Simulation summary

Q: What does LDA give for wurtzite GaN with 33.3% Sc on the cation sublattice, the Sc atoms filling neighboring basal planes in turn (stress-free, Ga32Sc16N48 cell) (remark: not checked against measurements)?
A: The clamped static relative permittivity perpendicular to the c axis is 11.20 and the εzz (static, z ∥ c) at constant strain is 12.25.

Task: estimate the r2SCAN+rVV10 result for a Mo atom (bonded to 2 O and 2 Cl, and to 2 Si and Ti of the surface) of intact adsorbed MoO2Cl2 on clean (001) face of TiSi2 in the C54 structure (coverage 0.64 per nm²) (remark: the thin slab distorts; the surface is metastable, as it has a lower form; partly dissociated, with a bond stretched by over 18%; at best metastable, as a reacted form is lower).
Answer: shortest Mo-O bond distance 1.86 angstrom, length of the longest molybdenum–oxygen bond 2.13 angstrom, shortest Mo-Cl bond distance 2.47 angstrom, length of the longest molybdenum–chlorine bond 2.68 angstrom, minimum adsorbate–substrate bond length d(Mo–Si) 2.35 angstrom and distance from Mo to the farthest surface Si atom bonded to it 2.43 angstrom

Q: What does PBEsol give for t-phase (P42/nmc) HfO2 with Sn dopants on 6.25% of cation sites and non-charge-compensating vacancies on 3.12% of O sites (stress-free, one quasi-random Hf30Sn2O62 cell) (remark: the same calculation in r2SCAN+rVV10 missed its lab check)?
A: The energy relative to the polar orthorhombic Pca2_1 phase is 44.1 meV per formula unit.

Q: What does rev-vdW-DF2 give for the reaction Al(CH3CH(CH2)CH3)Cl* → AlCl* + CH3CH(CH2)CH3* on Al-terminated θ-CuAl2(001)?
A: The transition-state Al–C bond length for the bond being broken is 2.90 angstrom, the rigid-slab imaginary frequency at the first-order saddle point, given as a positive number is 83 1/cm and the zero-point energy contribution to the forward activation barrier is -0.02 eV.

Task: estimate the RPBE on rescaled r2SCAN geometries result for a F interstitial defect (F_i) in Al3Sc (Pm-3m, No. 221) (most stable site, F taken from HF with release of H2) (remark: not checked against measurements).
Answer: solution energy E_sol excluding zero-point energy 1.08 eV and energy of dissolution (r2SCAN ZPVE included) 1.03 eV

Task: estimate the HSE06 result for interstitial O near the interface of amorphous HfO2 on amorphous InGaZnO4 (1.8 Å into the amorphous HfO2 from interface 1, bonded to 3 Hf at charge +2, bonded to 1 Ga + 2 Hf + 1 In at charge -2) (remark: one site in one model; one charge is only metastable; the defect moves or rebonds away from this site; this method missed its lab check; includes rebonding).
Answer: energy of the vertical -1 → 0 charge transition level measured from the valence band edge of amorphous InGaZnO4 0.45 eV, ionic relaxation energy in charge state 0 after a vertical transition from charge state -1 2.51 eV and offset ΔQ of the potential energy minima in the configuration coordinate diagram, 0/-1 6.1 amu^½ Å

Task: estimate the HSE06 result for a Si dangling bond (backed by three Si, a model of the Pb1 centre) with added H near the interface of Si(001) with a nitrided SiO2 layer (0.6 Å into the Si from interface 2) (remark: one site in one model; a lower structure may be missing; this method missed its lab check).
Answer: hydrogen binding energy (positive when bound, relative to the free atom) for a charge-conserving reaction at q = 0 3.50 eV, binding energy relative to an isolated H atom with the Fermi level at the Si valence band maximum (positive = bound) 3.50 eV, binding energy Eb with respect to a free H atom (EF at Si mid-gap, Eb > 0 if bound) 3.50 eV and H binding energy with respect to the isolated atom, Fermi energy at the conduction-band edge of Si (positive if binding is favourable) 3.26 eV

Task: estimate the ωB97M-V//ωB97X-D3(BJ) result for the gas-phase dissociative electron attachment e⁻ + SiH2(NH2) → SiH2 + NH2⁻ (remark: not checked against measurements).
Answer: thermochemical threshold at 0 K 2.68 eV